{"compound": "bixbyite indium(III) oxide", "space_group": "Ia-3, cubic", "system": "Zn–Sn complex (Zn_In–Sn_In), charge +1, spin 1/2, on the In site with 6 O at a mean 2.19 Å and the In site with 6 O at a mean 2.19 Å, about C1 symmetry, nucleus: In with 6 O at 2.15 to 2.19 Å, 2.17 Å from the atom with the most spin", "method": "r2SCAN on HSE06 geometries", "remark": "a lower, rearranged state exists", "¹¹⁵In nuclear quadrupole coupling constant [MHz]": -95.5, "local spin population from Voronoi analysis [electrons]": -0.009}